First-principles data

[LDA+SOC] Au2 Ni3 Zn3 (P-4m2, No. 115), +1.5% [001] uniaxial strain, lateral dimensions fixed: density of states within about 0.2 eV of the Fermi level = 0.442 states/eV per atom